Computed values

Formula, Space group, Case, Functional, Remark, Energy relative to wurtzite [meV atom⁻¹]
zinc-blende CdS, F-43m, -, LDA, doubtful: it includes the strain energy of another functional's geometry, -0.12
MgO, "Pm-3n, no. 223", -, rVV10, -, 90.05
GaP, -, -, PBE+D3(BJ), -, -11.06
rock-salt GaN, "Fm-3m, no. 225", -, LDA, doubtful: it includes the strain energy of another functional's geometry, 441.8
AlN, P-6m2, -, rSCAN, -, 888.4
CuI, "P3m1, no. 156", -, PBE+D3(BJ), -, -18.29
BN, Fm-3m, -, MACE-MPA-0 (machine-learned potential), -, 1730
InN, "P-6m2, no. 187", -, r2SCAN, doubtful: it includes the strain energy of another functional's geometry, 579.7
NaCl-type CdSe, -, -, rSCAN, -, 111.9
wurtzite CdTe, P63mc, started as Cmc21, r2SCAN, -, 0.00
B1 ZnO, -, -, r2SCAN, doubtful: it includes the strain energy of another functional's geometry, 104.0
SiC, "P3m1, no. 156", -, PET-OMAD-S (machine-learned potential), -, -3.59
zinc-blende GaSb, F-43m, -, r2SCAN, doubtful: it includes the strain energy of another functional's geometry, -12.36
zinc-blende AlP, -, -, SCAN, -, -4.78
4H-ZnS, "P6_3mc, no. 186", "initial symmetry P63mc, configuration 2", PBEsol, doubtful: it includes the strain energy of another functional's geometry, -1.29
TaN, P63/mmc, -, SCAN, doubtful: it includes the strain energy of another functional's geometry, -158.8
zinc-blende CuCl, F-43m, started as zinc blende, PBE+D3(BJ)+U, -, -1.20
zinc-blende InSb, F-43m, -, r2SCAN, -, -11.61
zinc-blende NbN, -, -, SevenNet-0 (machine-learned potential), -, 45.45
AlAs, -, -, PBE, -, -5.98